Calculated properties

Formula	Symmetry	Method	Calculated band gap Eg [eV]
SnMoO₄	P2₁3, no. 198	r2SCAN	3.22
Gd2Be3W2O12	I41/acd	HSE06	4.05